DFT results

Q: What does GFN1-xTB (tight binding) give for Co₃NiSi₈ (R3̄m) (-1% uniaxial strain along [1-100])?
A: The total energy per atom referenced to zero strain is 0.508 meV/atom and the uniaxial stress (tension positive) is -1.204 GPa.

Task: estimate the DFT (PBEsol) result for Cs₂InSbBr₆ (Fm3̄m) (-2% biaxial strain in the (111) plane).
Answer: total energy per atom referenced to zero strain 1.643 meV/atom and average in-plane stress (tensile positive) -0.321 GPa

Q: What does PET-OMat-S (machine-learned potential) give for an atomically thin sheet of Ga₄Te₂SeS (-1% uniaxial strain along a shortest lattice vector)?
A: The total energy per atom referenced to zero strain is 0.691 meV/atom and the σ2D (uniaxial, tensile positive) is -0.662 N/m.

Q: What does MACE-MPA-0 (machine-learned potential) give for CoPtSi2 (P21) (-3% biaxial strain in the (001) plane)?
A: The total energy per atom referenced to zero strain is 5.088 meV/atom and the average in-plane stress (tensile positive) is -1.911 GPa.

Task: estimate the PET-OMat-S (machine-learned potential) result for CuPt-ordered GaP₀.₅As₀.₅ (R3m) (+2.4% uniaxial strain along [0001], other dimensions held).
Answer: total energy per atom referenced to zero strain 5.594 meV/atom and uniaxial stress (tension positive) 3.264 GPa

Q: What does PET-OMAD-S (machine-learned potential) give for CsRbZrCl6 (F-43m) (+1.6% uniaxial strain along [110])?
A: The total energy per atom referenced to zero strain is 0.353 meV/atom and the uniaxial stress (tension positive) is 0.223 GPa.

Task: estimate the EAM (force field) result for Fe₃Co₇ (Amm2) (-2% biaxial strain in the (001) plane).
Answer: total energy per atom referenced to zero strain 6.957 meV/atom and average in-plane stress (tensile positive) -5.208 GPa

Task: estimate the r2SCAN meta-GGA result for Cu₂ZnSnS₃Se (P1) (+3.6% uniaxial strain along [010]).
Answer: total energy per atom referenced to zero strain 4.405 meV/atom and uniaxial stress (tension positive) 1.980 GPa

Q: What does GFN1-xTB (tight binding) give for PbSi₇C₈ (P3m1) (+1.5% uniaxial strain along [0001], other dimensions held)?
A: The total energy per atom referenced to zero strain is 3.362 meV/atom and the uniaxial stress (tension positive) is 5.953 GPa.

Task: estimate the PW91 result for a sheet of CdF2 (+2% biaxial strain in its plane).
Answer: total energy per atom referenced to zero strain 5.824 meV/atom and mean in-plane stress (σxx + σyy)/2 (negative in compression) 1.220 N/m

Q: What does GFN1-xTB (tight binding) give for ordered Sn₀.₂Si₀.₈ (R3̄m) (+2.4% biaxial strain in the (10-10) plane, other dimensions held)?
A: The total energy per atom referenced to zero strain is 14.13 meV/atom and the average in-plane stress (tensile positive) is 3.691 GPa.

Q: What does DFT-LDA give for CuZn₃Sn₂ (Pmm2) (+1% biaxial strain in the (100) plane) (remark: doubtful)?
A: The total energy per atom referenced to zero strain is 1.951 meV/atom.

Q: What does PET-OMAD-S+D3(BJ) (machine-learned potential) give for ordered AlP₀.₇₅As₀.₂₅ (Amm2) (+2.4% uniaxial strain along [010], other dimensions held)?
A: The total energy per atom referenced to zero strain is 5.086 meV/atom and the uniaxial stress (tension positive) is 3.309 GPa.

Q: What does DFT (PBE) give for Na₆AsPSe₈ (P4̄) (+1.5% biaxial strain in the (001) plane, other dimensions held)?
A: The total energy per atom referenced to zero strain is 1.113 meV/atom and the average in-plane stress (tensile positive) is 0.644 GPa.

Task: estimate the MACE-MPA-0 (machine-learned potential) result for alpha-Si₃N₄ (-2.4% biaxial strain in the (10-10) plane).
Answer: total energy per atom referenced to zero strain 18.71 meV/atom and average in-plane stress (tensile positive) -12.06 GPa

Task: estimate the PET-OMat-S (machine-learned potential) result for MnFeNi₂ (Pmmm) (+2.4% shear strain between [010] and [001]) (remark: not the ground state; doubtful: it relaxed to a cell whose proportions differ from the given one's by over 8%).
Answer: total energy per atom referenced to zero strain 2.227 meV/atom and σ_shear 2.512 GPa